Calculations on a surface O atom (bonded to Ga, Zn and In, and to Mg of the adsorbate; 1.7 Å below the adsorbate-free surface's top heavy atom) beside intact adsorbed MgCp2 on clean amorphous InGaZnO4 surface (coverage 0.86 per nm²) with r²SCAN+rVV10 (remark: one small patch, and a learned potential made the glass; partly dissociated, with a bond stretched by over 18%; at best metastable, as a reacted form is lower) yield a bond length O-Ga of 1.89 Å, a bond length O-Zn of 2.00 Å, a bond length O-In of 2.40 Å and a bond length O-Mg (to the adsorbate) of 1.99 Å.